Simulation summary

When Ti₈C₃P₂N₃ [P3̄m1, no. 164] is calculated with GFN1-xTB (tight binding), the bulk modulus B0 is 202 GPa. When a neutral N monovacancy (next to 1 Mo and 5 Ta) in Ta₂MoAlN₂ [P2₁/m, no. 11] (24-atom supercell, referenced to the pure elements) is calculated with PBEsol, the formation enthalpy is 2.48 eV. We ran rev-vdW-DF2 on a substitutional Cd impurity at the Pt site in fluorite-type PtSn₂ [Fm3̄m, no. 225] (site fraction 1/8) (remark: doubtful) and found that its N(E) within ~0.4 eV of EF is 0.447 states/eV per atom. We ran HSE06 on TiTaCN (112̄0) [R3m, no. 160] (slab thickness = 4.6 Å) and found that its N(E) within ~0.2 eV of EF is 0.258 states/eV per atom. When ScZrRu₂ (110) [Fm3̄m, no. 225] (slab thickness = 9.0 Å) is calculated with r2SCAN, the surface formation energy is 2.35 J m⁻². We ran HISS on a substitutional P impurity at the Se site (site 4 of 4) in Pt₅SSe₄Te₅ [P3m1, no. 156] (site fraction 1/12) and found that its N(E) within ~0.4 eV of EF is 0.236 states/eV per atom. We ran BEEF-vdW on CrWB₂ [I4₁md, no. 109] and found that its V/N is 9.5 Å³ per atom. When Mg₂CdO₃ [C2/c, no. 15] is calculated with PBEsol, the bulk modulus B0 is 151 GPa.